DFT results

[DFT (PBEsol)] Si0.5Ge0.5(100)-(2×1), with one H on each dimer atom, band of the bend of GeH bonded to three Si (2 modes per cell) at the reacting site after the step Si-H* + MoO2Cl2 → Si-MoO2Cl* + HCl, 1.2 nm² cell (remark: not checked against measurements; one random arrangement of the alloy; the product may have lower forms; rough, from few k-points): infrared intensity (per cell, summed over both in-plane directions) = 500 km/mol